Within DFT-PBEsol, orthorhombic ordered Mg0.5Zn0.5S0.75Se0.25 (space group Cmm2, no. 35) is found to have a formation energy from the elements of -1.0 eV per atom.
hexagonal TiRhGe (space group P6_3/mmc, no. 194) was studied in DFT-r2SCAN, where its formation energy from the elements equals -0.8 eV per atom.
orthorhombic NbMo2Si6 (space group C222, no. 21) was studied in DFT-HSE06, where its cell volume per atom equals 14 Å3/atom.
orthorhombic Ti2CuAl3 (space group Cmmm, no. 65) was studied in DFT-r2SCAN, where its cell volume per atom equals 15 Å3/atom.
chalcopyrite CuGaSe2 (space group I-42d) (+1.6% uniaxial strain along [100], other dimensions held) was studied in DFT-r2SCAN, where its lowest zone-center optical phonon frequency (negative if imaginary) equals 65.82 cm⁻¹.
Within evGW0@r2SCAN, triclinic ordered BaTeSe0.5S0.5 (space group P1, no. 1) (under biaxial strain of -1.2% in the (001) plane) is found to have a calculated lowest direct band-gap energy E_dir of 2.164 eV.
Within vdW-DF3-opt2, tetragonal CaAg2Sn (space group P4/mmm, no. 123) (remark: doubtful) is found to have a Fermi velocity averaged over the Fermi surface of 8.399 10⁵ m/s.
SrMnSn (space group P4/nmm) was studied in rVV10, where its formation energy from the elements equals -0.2 eV per atom.
Within DFT-HSE06, tetragonal ordered In0.25Ga0.25Al0.5P (space group I-4, no. 82) is found to have a cell volume per atom of 22 Å3/atom.
Within DFT (LDA), LaCu2SnGe (space group I4mm) is found to have a density of states within about 0.2 eV of the Fermi energy of 0.286 states/eV per atom.
rhombohedral CaInSeS (space group R3m, no. 160) was studied in DFT-HSE06, where its cell volume per atom equals 25 Å3/atom.
Within DFT-r2SCAN, tetragonal Sc2AuIn (space group P4/mmm, no. 123) is found to have a cell volume per atom of 21 Å3/atom.